DFT results

We ran DFT (LDA) on polar orthorhombic (Pca21) Hf0.5Zr0.5O2 with Ga on 12.5% of the cation sites and Nb on 12.5% of the cation sites (σ = 0, Hf12Zr12Ga4Nb4O64 SQS (one configuration), monodomain, direction 1 = longest axis, direction 3 = +P defined from the fluorite structure) (remark: not checked against measurements) and found that its elastic tensor component C44 is 73 GPa, its elastic tensor component C55 is 73 GPa and its elastic tensor component C66 is 109 GPa. We ran r2SCAN+rVV10//rev-vdW-DF2 on the reaction Ru(C6H6)(chd)* → Ru(cyclo[CCHCHCHCHCH])(chd)* + H* on Ru(0001) precovered with 10.1 H per nm² (1.59 nm² cell, chd: 1,3-cyclohexadiene) (remark: the same calculation in rev-vdW-DF2 missed its lab check on clean surfaces' barriers; the search may have missed a lower arrangement of the layer; any barrier to entering the layer is left out) and found that its ETS relative to the gas-phase reactant is -1.02 eV. We ran DFT-r2SCAN on an O atom (bonded to 1 In and 3 Zn; 2.78 Å from the defect) at an O vacancy holding two H (charge 0; as two H on metals; the missing O was bonded to 3 In and 1 Zn; nearest metals Zn at 2.1 Å, In at 2.2 Å, In at 2.3 Å, In at 2.5 Å and Zn at 3.1 Å) in amorphous multicomponent oxide with In, Ga and Zn cations in a mole ratio of 4:2:3 (remark: such values missed their lab check; a learned potential made the glass) and found that its NQCC C_Q for ¹⁷O is 3.22 MHz and its quadrupole asymmetry parameter η is 0.86. When the Cu adatom on fcc Cu(311) (ideal cut) is calculated with r2SCAN + transition-state theory with r2SCAN vibrations (remark: this method missed its lab check), the log10 of the in-plane defect diffusivity perpendicular to [0-11] in cm²/s at 300 °C is -9.2, the log10 of the surface diffusivity δD_s perpendicular to [0-11] in cm³/s at 100 °C is -24.7, the log10 of the surface diffusivity δD_s perpendicular to [0-11] in cm³/s at 300 °C is -19.1 and the log10 of the surface diffusivity δD_s perpendicular to [0-11] in cm³/s at 400 °C is -17.5. We ran HSE06 (partly with r2SCAN force constants) + T-matrix and Boltzmann transport on O substituting for As in GaAs (gallium monoarsenide) (+1 charge state, excluding phonon scattering by free carriers) (remark: the same calculation in r2SCAN missed its lab check on dopants that give free carriers; the defect's scattering is probably a little low) and found that its 300 K lattice thermal conductivity at a defect density of 1E17 cm-3 is 46.1 W/(m·K), its phonon thermal conductivity at 300 K and a defect density of 1 × 10¹⁸ cm⁻³ is 45.4 W/(m·K), its phonon thermal conductivity at 300 K and a defect density of 1 × 10¹⁹ cm⁻³ is 40.0 W/(m·K), its lattice thermal conductivity at 300 K for a defect concentration of 1 × 10²⁰ cm⁻³ is 23.2 W/(m·K) and its phonon thermal conductivity at 300 K and a defect density of 1 × 10²¹ cm⁻³ is 8.84 W/(m·K). When rutile TiO2 with 1 La for Ti and 1 Ta for Ti in 16 formula units (lowest arrangement found, stress-free, space group P1, the ideal rutile cell's axes a ≤ b) is calculated with DFT (LDA) (remark: the same calculation in r2SCAN+rVV10 missed its lab check; the rutile cell is partly reconstructed; the rutile cell can't hold a distortion that may lower it; the cell is polar, so this may be a frozen ferroelectric's response; undoped rutile TiO2 comes out much too soft), the soft TO mode frequency for E ∥ a is 146 cm⁻¹, the b-axis soft-mode frequency is 106 cm⁻¹, the soft-mode frequency (E ∥ c) is 69 cm⁻¹, the proportion of the ionic dielectric response along a arising from the soft phonon is 0.11, the relative weight of the soft mode in the phonon part of the permittivity (E ∥ b) is 0.14 and the ratio of the soft-mode dielectric strength to the ionic permittivity along c is 0.18. We ran rev-vdW-DF2 on r2SCAN+rVV10 geometries on one F atom on free-standing graphene with a six-atom hole (one ring) whose 6 rim atoms each carry one H (remark: r2SCAN+rVV10 missed the one such barrier measured; the top is no saddle, but the path's highest minimum; only between two bound sites, not for getting free; partly strain, at r2SCAN+rVV10's lattice constant) and found that its activation barrier for migration from the landing site through the 2D layer is 0.00 eV. When PCl3 adsorbed on hydroxylated monoclinic HfO2(-111) with 2.3 × 10¹⁴ terminal and 2.3 × 10¹⁴ bridging OH per cm² (undissociated, 0.76 molecules/nm²) is calculated with r2SCAN+rVV10 (remark: not checked against measurements; at best metastable, as a reacted form is lower in r2SCAN+rVV10), the electronic adsorption energy ΔE_ads, exothermic negative is -0.91 eV.